Crystal, Space group, Theory, Remark, Bulk modulus B [GPa]
SrIn2SnO6, R3, DFT-PBEsol, -, 140
ordered HfSe0.5S0.5, Imma, DFT-r2SCAN, -, 91
MgPt5, Cmmm, EAM (force field), -, 226
FeNi7, Fm-3m, DFT-HSE06, doubtful: the cell isn't fully relaxed, 159
Mg4Ta2O9, P63/m, DFT-PBEsol, -, 127
TaNiCuSi2, I-4m2, DFT-PBEsol, -, 203
NbRhSn half-Heusler, -, DFT-r2SCAN, -, 170
InAl3As2Sb2, R3m, DFT (LDA), -, 60